Computed values

## Co2CrCuN (P4/mmm)
SevenNet-l3i5 (machine-learned potential) results
bulk modulus: 230 GPa